1. Ba₄Pt₃Au in Pmm2: DFT (r2SCAN) DOS at EF 0.31 per eV per atom